* Ag2Li (P2/m, #10): DFT (LDA) unit-cell parameter a 4.684 Å, cell length b 2.858 Å, unit-cell parameter c 6.838 Å
* BGa3P4 (R3m, #160), Si incorporated on the P sublattice (site 1 of 4), 25% Si-doped: LAK computed widest band gap in the vicinity of the Fermi level 1.256 eV, computed energy gap between occupied and unoccupied states 0.000 eV